First-principles data

the fcc Ir(111) / 6.9 Si atoms per nm² / fcc Ir(111) junction, listed from the bottom up, close-packed rows parallel, the two leads aligned by r2SCAN meta-GGA (remark: this method missed its lab check; an idealized interface) -> work of separation (at the weakest cut) 4.17 J/m²
the reaction Mo(NH)F6* → Mo(NH)F5* + F* on Mo/N-terminated β-Mo2N(001) by harmonic transition-state theory on optB88-vdW//rev-vdW-DF2 (remark: the same calculation in rev-vdW-DF2 missed its lab check on barriers) -> log10 of the forward rate constant in s⁻¹ (200 °C) 11.3, log10 of the forward rate constant in s⁻¹ (300 °C) 11.6, log10 of the forward rate constant in s⁻¹ (400 °C) 11.8, log10 of the backward rate constant in s⁻¹ (300 °C, per site at unit coverages) -0.7
tetragonal (P42/nmc) HfO2:Gd with Gd at a cation-site fraction of 6.25% and compensating V_O at an O-site fraction of 1.56%, polar-phase (111) in-plane lattice, ε_∥ = -1%, this phase in its lowest-energy epitaxial orientation, single quasirandom Hf30Gd2O63 supercell by DFT (PBEsol) (remark: not checked against measurements; the tetragonal cell is distorted, and is tetragonal only on average; 4f levels left out) -> calculated band gap (counting any defect levels) 4.24 eV
reaction HO2(g) + e⁻ → OH⁻(g) + O(g), parent molecule: hydroperoxyl radical by r2SCAN-D4//ωB97X-D3(BJ) (remark: not checked against measurements) -> thermochemical threshold energy at 0 K 1.34 eV
a-InGaZnO4, Zn atom (bonded to 4 O; to 5 O without the defect; 2.54 Å from the defect) at an O vacancy (charge 0; the missing O was bonded to 1 In and 3 Zn; nearest metals Zn at 1.6 Å, Zn at 1.8 Å, In at 1.9 Å, Zn at 2.5 Å and Ga at 3.3 Å) by LAK on r2SCAN geometries (remark: such values missed their lab check; a learned potential made the glass) -> quadrupole coupling C_Q of ⁶⁷Zn -24.3 MHz
monoclinic HfO2 in P21/c, C interstitial defect (C_i), total magnetization (μB): 0 for q = 0, 1 for q = -1, metastable minimum for q = 0 by DD-r2SCAN (remark: a lower electronic state was found; one charge is never the lowest (negative U); the host also self-traps holes; such values missed their lab check) -> vertical emission energy if radiative (hole capture at charge -1) 2.57 eV, vertical photoionization energy (hole release from charge 0) 5.64 eV
MoO2Br2(ads) → MoO2Br(ads) + Br(ads) on Mo(110) at a NH precoverage of 7.1 nm⁻², in-plane cell area 1.12 nm² by harmonic transition-state theory on RPBE//rev-vdW-DF2 (remark: the layer has a lower arrangement that the search missed; the layer rearranges into a higher form than its reference, and a lower one may exist; the search may have missed a lower arrangement of the layer; may be too fast, as any rise to the separated fragments isn't counted) -> log10 of the reaction probability per collision from the gas (300 °C, if the layer doesn't block it) 0.0
gas-phase reaction CH3CHCHN(CH3)CH3 → CH3N(CH3)CHCHCH2 + H by a collision-limit estimate on ωB97M-V//PBE0-D3(BJ) with Lindemann falloff (remark: not checked against measurements) -> log10 of an upper bound on the rate constant in s⁻¹ (300 °C, in 100 Pa of N2) -15.2
β-Si3N4, pair made of Ge replacing Si and O replacing N (Ge_Si–O_N), charge +1, on the N site with 3 Si at 1.73 Å, atom: O with 2 Si at 1.76 to 1.77 Å and 1 Ge at 1.93 Å, part of the defect by PBEsol ΔSCF on r2SCAN geometries (remark: such values missed their lab check) -> core-level O 1s binding-energy shift (relative to O on N's site at charge +1) -0.30 eV
H2O2-induced oxidation in water of the Ga–As linkage in a Ga(OH)2(H2O)–AsH2 cluster representing GaAs, 2 additional explicit water molecules, 1 M etchant, stepwise oxidation by PBE0-D3(BJ)/SMD//B3LYP-D4 (remark: this method missed its lab check; B3LYP-D4 and ωB97M-V disagree, so the saddle may be misplaced; the metal has fewer neighbors than in many solids, so may react far more easily than its film; the metal may hold too few waters; ωB97M-V's barriers on metals are below measured ones) -> Gibbs energy barrier at 25 °C (largest rise from the reactants or any minimum reached first) 88.2 kJ/mol, log10 of the Eyring rate per bond in s⁻¹ (25 °C, 1 mol/L of etchant) -2.7
BuNH2 adsorbed on bare Ru(0001), coverage 0.99 per nm², intact by r2SCAN+rVV10 (remark: this method missed its lab check) -> adsorption energy (negative if bound) -1.85 eV
an isolated pair of neutral C and Cu atoms, lowest electronic state found, relative to the separate atoms by scalar-relativistic Hartree-Fock (remark: not checked against measurements) -> interaction energy (0.9 Å apart) 35.50 eV, interaction energy (1 Å apart) 21.91 eV, interaction energy (1.1 Å apart) 13.56 eV, interaction energy (1.2 Å apart) 8.253 eV, interaction energy (1.3 Å apart) 4.754 eV, interaction energy (1.4 Å apart) 2.409 eV
interstitial H at the coincidence interface of B20 CoSi(001) with Ti-terminated TiN(111), one solute atom per 1.15 nm², matched at 6:15 surface cells, rotated by 0°, TiN strained by 1.5% and -2.4% by r2SCAN meta-GGA (remark: not checked against measurements; an idealized interface, with no sites tried inside the TiN; the host has moments that may be an artifact; the interface was relaxed in a higher electronic state; the conductor would break within itself first) -> free-surface segregation energy from an interstitial site in bulk CoSi (negative if bound) (solute on the TiN fracture surface) -2.23 eV
one Ta atom on a free-standing h-BN sheet, one layer thick, with a 21.8° grain boundary built from 5-7 dislocation cores with N-N bonds, at the site of strongest binding by r2SCAN+rVV10 -> height above the sheet's mid-plane 1.29 Å, Bader charge of Ta 1.80 e, Hirshfeld moment of Ta 0.92 μB, net spin moment 1 μB, shortest Ta-N distance 1.94 Å, shortest Ta-B distance 2.22 Å
near-interfacial V_O in an amorphous SiO2/InGaZnO4 bilayer, both layers amorphous, 1.3 Å deep in the a-InGaZnO4 layer measured from interface 1, bonded to 1 Ga and 2 In by HISS (remark: one site in one model; a metastable level in HSE06; the glass itself may hold the carrier; not converged with the cell's size; the same calculation in HSE06 missed its lab check) -> transition level above valence band of amorphous InGaZnO4 (+1/0) 2.67 eV
elementary step AlCl3I* → AlCl2I* + Cl* on the Al-terminated (110) surface of γ-TiAl by harmonic transition-state theory on r2SCAN+rVV10//rev-vdW-DF2 (remark: the same calculation in rev-vdW-DF2 missed its lab check on barriers; only an estimate, as no saddle converged; the slab's lower magnetic state isn't used) -> log10 of the forward rate constant in s⁻¹ (200 °C) 5.2, log10 of the forward rate constant in s⁻¹ (300 °C) 6.4, log10 of the forward rate constant in s⁻¹ (400 °C) 7.3, log10 of the backward rate constant in s⁻¹ (300 °C, per site at unit coverages) 1.7